Simulation summary

Crystal; Space group; Case; Functional; Calculated E_g [eV]
rubidium cobalt hydride (Rb3CoH6); Fm-3m; -; PBEsol+DMFT; 2.27
BaCaTaNbO6; F-43m; -; r2SCAN+SOC; 0.00
Hf-Fe-Pd compound HfFePd6; P4/mmm; under biaxial strain of -1.6% in the (001) plane; HSE12s; 0.00
GaIn3PAs3; Cm; +2% biaxial strain in (001), no Poisson relaxation; HSE; 0.37
strontium tin sulfide (Sr3SnS); Pm-3m; -; PBEsol+SOC; 0.00
yttrium gallium hydride (YGaH6); Fm-3m; -; GGA-PBEsol; 1.59
CH7P7O4; Pc; -; rVV10; 1.25
Mo-Rh compound Mo3Rh; Pm-3n; -; MS-B86bl; 0.00